DFT results

formula  system  theory  remark  solute segregation energy, referenced to a substitutional site in bulk Al (negative values favour segregation) [eV]
Si at the Σ11 (332)[1-10] symmetric tilt grain boundary in fcc Al  substituting on the most open Al site, one solute atom per 1.12 nm²  r2SCAN  this method missed its lab check  0.00